Computed values

DFT (r2SCAN) run on monoclinic barium strontium rhodium oxide (BaSrRhO3) (space group C2/m), calculated at 300 K (remark: metallic, and in good metals electrons carry most of the heat; the lattice part leaves out scattering by electrons, so may be too high) finished: phonon thermal conductivity = 5.2 W/mK, lattice thermal conductivity without isotope scattering = 5.2 W/mK, phonon thermal conductivity for a grain size of 100 nm = 3.6 W/mK, lattice thermal diffusivity = 2.3 mm²/s, volumetric heat capacity at constant volume = 2.23 MJ/(m³ K), heat-capacity-weighted mean anharmonic linewidth relative to frequency (%) = 2.3
DFT (r2SCAN) run on orthorhombic strontium palladium oxide (SrPd3O6) (space group Cmmm), calculated at 300 K finished: κ_ph ∥ a = 35 W/mK, LTC along the b-axis = 33 W/mK, LTC along the c-axis = 37 W/mK
DFT (r2SCAN) run on Sm3NiGaS7 (space group P63), at 300 K finished: phonon thermal conductivity = 1.7 W/mK, lattice thermal conductivity without isotope scattering = 1.7 W/mK, phonon thermal conductivity for a grain size of 100 nm = 1.2 W/mK, lattice thermal diffusivity = 0.95 mm²/s, volumetric heat capacity at constant volume = 1.79 MJ/(m³ K), heat-capacity-weighted mean anharmonic linewidth relative to frequency (%) = 2.0
DFT (r2SCAN) run on tetragonal silver copper oxide (Ag2Cu2O3) (space group I4_1/amd), calculated at 600 K finished: phonon thermal conductivity = 2.7 W/mK, lattice thermal conductivity without isotope scattering = 2.7 W/mK, phonon thermal conductivity for a grain size of 100 nm = 2.4 W/mK, lattice thermal diffusivity = 0.90 mm²/s, volumetric heat capacity at constant volume = 2.98 MJ/(m³ K), heat-capacity-weighted mean anharmonic linewidth relative to frequency (%) = 5.0
DFT (r2SCAN) run on monoclinic Sm2SCl4 (space group C2/c), calculated at 300 K finished: κ_ph ∥ a = 0.89 W/mK, LTC along the b-axis = 1.0 W/mK, LTC along the c-axis = 1.5 W/mK
r²SCAN+U run on La2Ni2O5 (space group P42/m), at 600 K finished: κ_ph ∥ a = 4.1 W/mK, LTC along the b-axis = 4.1 W/mK, LTC along the c-axis = 6.6 W/mK
DFT (r2SCAN) run on AlPSeS3 (space group P1), at 300 K finished: κ_ph ∥ a = 5.8 W/mK, LTC along the b-axis = 5.5 W/mK, LTC along the c-axis = 6.5 W/mK
r²SCAN+U run on orthorhombic gallium vanadium oxide (Ga2VO4) (space group Imma), calculated at 600 K finished: phonon thermal conductivity = 10 W/mK, lattice thermal conductivity without isotope scattering = 10 W/mK, phonon thermal conductivity for a grain size of 100 nm = 6.6 W/mK, lattice thermal diffusivity = 2.8 mm²/s, volumetric heat capacity at constant volume = 3.67 MJ/(m³ K), heat-capacity-weighted mean anharmonic linewidth relative to frequency (%) = 2.5
DFT (r2SCAN) run on orthorhombic magnesium palladium oxide (Mg2PdO4) (space group Cmmm), calculated at 300 K finished: κ_ph ∥ a = 15 W/mK, LTC along the b-axis = 13 W/mK, LTC along the c-axis = 48 W/mK
r²SCAN+rVV10 run on tetragonal Li2BaSiSe4 (space group I-42m), calculated at 300 K finished: phonon thermal conductivity = 3.0 W/mK, lattice thermal conductivity without isotope scattering = 3.0 W/mK, phonon thermal conductivity for a grain size of 100 nm = 2.1 W/mK, lattice thermal diffusivity = 1.9 mm²/s, volumetric heat capacity at constant volume = 1.52 MJ/(m³ K), heat-capacity-weighted mean anharmonic linewidth relative to frequency (%) = 2.2
r²SCAN+U run on orthorhombic lithium manganese iron oxide (LiMnFeO4) (space group Imma), calculated at 300 K finished: phonon thermal conductivity = 20 W/mK, lattice thermal conductivity without isotope scattering = 20 W/mK, phonon thermal conductivity for a grain size of 100 nm = 9.8 W/mK, lattice thermal diffusivity = 6.6 mm²/s, volumetric heat capacity at constant volume = 2.98 MJ/(m³ K), heat-capacity-weighted mean anharmonic linewidth relative to frequency (%) = 1.1
DFT (r2SCAN) run on Y2AgAuO4 (space group P-6m2), at 300 K finished: κ_ph ∥ a = 12 W/mK, LTC along the b-axis = 12 W/mK, LTC along the c-axis = 16 W/mK
r²SCAN+U run on trigonal SrMoSbO6 (space group P-31c), calculated at 600 K finished: phonon thermal conductivity = 1.8 W/mK, lattice thermal conductivity without isotope scattering = 1.8 W/mK, phonon thermal conductivity for a grain size of 100 nm = 1.6 W/mK, lattice thermal diffusivity = 0.68 mm²/s, volumetric heat capacity at constant volume = 2.65 MJ/(m³ K), heat-capacity-weighted mean anharmonic linewidth relative to frequency (%) = 7.7
r²SCAN+rVV10 run on RbSmS2 (space group R-3m), at 300 K finished: phonon thermal conductivity = 4.1 W/mK, lattice thermal conductivity without isotope scattering = 4.2 W/mK, phonon thermal conductivity for a grain size of 100 nm = 2.9 W/mK, lattice thermal diffusivity = 2.9 mm²/s, volumetric heat capacity at constant volume = 1.39 MJ/(m³ K), heat-capacity-weighted mean anharmonic linewidth relative to frequency (%) = 1.7
DFT (r2SCAN) run on monoclinic magnesium zinc oxide (MgZn2O3) (space group Cc), calculated at 600 K finished: phonon thermal conductivity = 11 W/mK, lattice thermal conductivity without isotope scattering = 12 W/mK, phonon thermal conductivity for a grain size of 100 nm = 7.1 W/mK, lattice thermal diffusivity = 3.5 mm²/s, volumetric heat capacity at constant volume = 3.27 MJ/(m³ K), heat-capacity-weighted mean anharmonic linewidth relative to frequency (%) = 2.3
r²SCAN+U run on tetragonal FeGeMoO6 (space group P4_2nm), calculated at 300 K finished: phonon thermal conductivity = 14 W/mK, lattice thermal conductivity without isotope scattering = 14 W/mK, phonon thermal conductivity for a grain size of 100 nm = 8.6 W/mK, lattice thermal diffusivity = 4.8 mm²/s, volumetric heat capacity at constant volume = 2.93 MJ/(m³ K), heat-capacity-weighted mean anharmonic linewidth relative to frequency (%) = 1.7